Simulation summary

SMoSe/SeMoS bilayer of Janus MoSSe in the AbA BcB configuration, stacking listed bottom to top, anions in uppercase, symmetric dual-gate doping, electronic temperature 300 K, fixed atomic positions, step = top minus bottom vacuum potential, both extrapolated to the midplane between the outermost atoms by rev-vdW-DF2 (remark: the same calculation in r2SCAN+rVV10 missed its lab check) => potential step at an n-type carrier density of 3×10¹³ cm⁻² -17.9 mV
parallel-stacked bilayer GaSe in the AbbA BccB configuration, stacking listed bottom to top, anions in uppercase, symmetric dual-gate doping, electronic temperature 300 K, fixed atomic positions, step = top minus bottom vacuum potential, both extrapolated to the midplane between the outermost atoms by rev-vdW-DF2 with spin-orbit coupling (remark: the same calculation in r2SCAN+rVV10 missed its lab check) => potential step at an n-type carrier density of 3×10¹³ cm⁻² -19.0 mV
AbbA BccB CaaC polytype of 3-layer InSe, stacking listed bottom to top, anions in uppercase, symmetric dual-gate doping, electronic temperature 300 K, fixed atomic positions, step = top minus bottom vacuum potential, both extrapolated to the midplane between the outermost atoms by r2SCAN+rVV10 (remark: this method missed its lab check) => potential step at an n-type carrier density of 3×10¹³ cm⁻² -14.4 mV
a 3-layer stack of H-MoTe2 in AbA BcB AbA stacking, sites lettered from the bottom, anions in capitals, doped by two symmetric gates, carriers at 300 K, atoms held fixed, steps are vacuum above minus below, each extrapolated to the plane midway between the outermost atoms by rev-vdW-DF2 with spin-orbit coupling (remark: the same calculation in r2SCAN+rVV10 missed its lab check) => potential step at an n-type carrier density of 3×10¹³ cm⁻² 0.0 mV
AbC AcB-stacked antiparallel bilayer ZrSe2, stacking listed bottom to top, anions in uppercase, symmetric dual-gate doping, electronic temperature 300 K, fixed atomic positions, step = top minus bottom vacuum potential, both extrapolated to the midplane between the outermost atoms by DFT-LDA (remark: the same calculation in r2SCAN+rVV10 missed its lab check) => potential step at an n-type carrier density of 3×10¹³ cm⁻² 40.2 mV
a bilayer of α-In2Se3-type In2S3 (fourfold side up) on α-In2Se3-type In2S3 (fourfold side down) in AbBcA BaCcB stacking, sites lettered from the bottom, anions in capitals, doped by two symmetric gates, carriers at 300 K, atoms held fixed, steps are vacuum above minus below, each extrapolated to the plane midway between the outermost atoms by rev-vdW-DF2 (remark: the same calculation in r2SCAN+rVV10 missed its lab check) => potential step at an n-type carrier density of 3×10¹³ cm⁻² 7.9 mV
a 3-layer stack of MoSe2 in AbA BcB AbA stacking, sites lettered from the bottom, anions in capitals, doped by two symmetric gates, carriers at 300 K, atoms held fixed, steps are vacuum above minus below, each extrapolated to the plane midway between the outermost atoms by rev-vdW-DF2 (remark: the same calculation in r2SCAN+rVV10 missed its lab check) => potential step at an n-type carrier density of 3×10¹³ cm⁻² 0.0 mV
4-layer MoS2 slab with stacking order AbA BcB CaC AbA, stacking listed bottom to top, anions in uppercase, symmetric dual-gate doping, electronic temperature 300 K, fixed atomic positions, step = top minus bottom vacuum potential, both extrapolated to the midplane between the outermost atoms by rev-vdW-DF2 (remark: the same calculation in r2SCAN+rVV10 missed its lab check) => potential step at an n-type carrier density of 3×10¹³ cm⁻² -34.3 mV